1. Mg2RhCuSb2 (I-42d), (103) surface: r²SCAN+rVV10 surface energy σ 1.2 J/m2
2. Y6Mg3O2N2Se6F2 (P-1), (-212) surface: r²SCAN+rVV10 surface energy σ 0.7 J/m2